Calculations on H interstitial in 4:1:1 (In:Sn:Zn) amorphous In-Sn-Zn oxide (averaged over samples) with HISS (remark: a learned potential made the glass; the activation energy is too high, to judge by measurements on In-Ga-Zn oxides) yield a long-range migration barrier from the deepest site (charge +1) of 1.46 eV.